Computed values

| Crystal | Symmetry | System | lab value | Functional | Remark | Calculated bandgap [eV] |
|---|---|---|---|---|---|---|
| CaMg$_{3}$As$_{2}$N$_{6}$ | P1 | - | - | r²SCAN+D4 | - | 3.10 |
| Mg$_{2}$BrI$_{3}$ | Pm | uniaxial [010] strain of +1.5% | - | LDA | - | 3.34 |
| InGa$_{2}$AlN$_{2}$As$_{2}$ | Pm | - | - | r²SCAN+SOC | - | 0.00 |
| ScRhZnAu | Pmmm | - | - | HSE06 | - | 0.00 |
| AgInI$_{4}$ | I$\bar{4}$ | 3 GPa | - | HSE06 | - | 2.64 |
| Ti$_{2}$FeH$_{2}$ | I4/mmm | - | - | HSE06 | - | 0.00 |
| Ca$_{2}$Pd$_{3}$Si | R$\bar{3}$m | - | - | rMGGAC | - | 0.00 |
| ZrMoSe$_{3}$Te | P3m1 | - | - | TM | - | 0.00 |
| YRuCu | Imma | (001) biaxial strain, ε = -1% | - | r2SCAN | - | 0.00 |
| CsErS$_{2}$ | R$\bar{3}$m | - | - | PBEsol | doubtful | 0.16 |
| BeSe2 | C2/m | - | - | HSE06 | - | 0.00 |
| monoclinic BaAgAuF6 | C2 | - | - | revPBE0 | - | 3.23 |
| AgAlSiS$_{4}$ | I$\bar{4}$ | (001) biaxial strain, ε = +1% | - | PBEsol | - | 2.72 |
| Na$_{3}$MoO$_{3}$F$_{3}$ | R3 | (0001) biaxial strain, ε = -1.5% | - | mTASK | - | 5.30 |
| Fe3Ni3Sb2As | P-6 | - | - | PBEsol+SOC | not the ground state | 0.00 |
| wurtzite MgTe | P63mc | - | band gap = 3.49 eV (β, wurtzite, direct) | HSE06 | - | 3.31 |
| Mg2Co3Ga | R-3m | - | - | AM05 | - | 0.00 |
| Pb$_{2}$Zn$_{3}$Se$_{3}$Te$_{2}$ | R3m | - | - | DD-PBE0+SOC | - | 0.71 |
| Ta5W | Cmmm | - | - | HSE06 | - | 0.00 |
| HgZn$_{2}$S$_{3}$ | C2 | - | - | r²SCAN+D3(BJ) | - | 1.70 |
| CsRbTeSe | P3m1 | - | - | r2SCAN | - | 0.97 |
| V5S4 | I4/m | - | - | LDA | - | 0.00 |
| Ta2NbRu6Pt3 | C2/m | at 4 GPa | - | r²SCAN+rVV10+SOC | - | 0.00 |
| NaInSe2 | C2 | - | - | r2SCAN | - | 1.47 |